transition-state theory on ωB97M-V//PBE0-D3(BJ) run on gas-phase reaction SiMe3(nBu) → SiHMe3 + C4H8, C4H8: 1-butene (remark: not checked against measurements) finished: log10(k∞/s⁻¹) at 200 °C = -26.3, log10(k∞/s⁻¹) at 300 °C = -19.3, log10(k∞/s⁻¹) at 400 °C = -14.4
r2SCAN ΔSCF on r2SCAN+rVV10 geometries run on pristine Ru(0001), C atom (bonded to H and 2 C, and to Ru of the surface; C-C 1.44 Å, C-surface Ru 2.59 Å) of intact adsorbed PhSH, coverage 0.99 per nm² (remark: its lab check passed, but had no case like this; at best metastable, as a reacted form is lower) finished: E_B(C 1s) (E_F = 0, calibrated to one experimental line) = 284.70 eV
one-shot HSE06 on r2SCAN+rVV10 orbitals and geometries run on a free-standing (100) film of 8 cation layers cut from anatase (I41/amd) TiO2, in-plane lattice relaxed, with areas as cut, bare (remark: this method missed its lab check; the k-mesh can miss a band edge) finished: ionization energy (IE) from the bulk VBM to the mean vacuum level of the two faces = 8.06 eV
RPBE//rev-vdW-DF2 run on dinickel silicide (Ni2Si) in Pnma, #62, (1 1 1) face, outer planes as cut: Ni/Ni/Ni/Ni at depths of 0.0/0.1/0.3/0.4 Å, axes: 5.0 × 3.7 × 7.0 Å (remark: not checked against measurements) finished: vacuum work function = 4.45 eV [expt.: Ni2Si (Pnma): work function = 4.9 eV]
ωB97M-V/SMD//B3LYP-D4 run on the intermediate in the aqueous cleavage of the Si-O bond of Si(OSiH3)(OH)2-OSiH3 (a cluster model of SiO2) by water (helped by ethylenediamine), 3 further explicit waters, etchant at 1 mol/L, associative path; at this point: adduct finished: Wiberg bond index (WBI) for the Si-O bond to the departing group = 0.50, IAO charge on the central Si atom = 1.84 e, leaving O atom charge (IAO) = -1.02 e
ωB97X-D3(BJ) run on gaseous Sr(O2CH)2⁺, doublet, rearranged, cation of: bis(formato)strontium finished: net Hirshfeld charge on the Sr atom = 1.16 e, Hirshfeld spin density on Sr = 0.00
PBEsol on rescaled r2SCAN geometries run on copper (Cu) in Fm-3m, #225, substrate-free layer, 0.83 nm thick, parallel to the (111) plane, 4 atomic layers, 300 K, current along [10-1] (remark: not checked against measurements) finished: ballistic conductance per width G/W at -0.2 eV relative to the Fermi level = 13.0 G₀/nm, ballistic conductance per width G/W at -0.1 eV relative to the Fermi level = 13.1 G₀/nm, ballistic conductance per width G/W at +0.1 eV relative to the Fermi level = 13.3 G₀/nm, ballistic conductance per width G/W at +0.2 eV relative to the Fermi level = 13.5 G₀/nm
HSE06 on r2SCAN geometries run on amorphous Ga-Zn mixed oxide with a molar Ga-to-Zn ratio of 5:1, Zn atom (neighbours O at 1.96, 1.97, 2.01 and 2.16 Å; nearest metal Zn at 2.86 Å; 5.07 Å from the defect) at an O vacancy holding two H (charge +1; as one H on metal and a hydroxyl; the missing O was bonded to 3 Ga; nearest metals Ga at 1.8 Å, Ga at 1.9 Å, Ga at 2.3 Å, Zn at 2.8 Å and Ga at 3.0 Å) (remark: a learned potential made the glass; this form is never the stable one in HSE06) finished: atomic s spin population ρ_s in the PAW sphere = 0.004 electrons, p-electron spin moment of the atom within its PAW sphere = 0.002 electrons, atomic d spin population ρ_d within the PAW radius = 0.001 electrons